compound; symmetry; system; functional; theoretical band gap [eV]
MoTe4W; C2/m; uniaxial strain ε = -0.5% along [010]; optB88-vdW; 0.79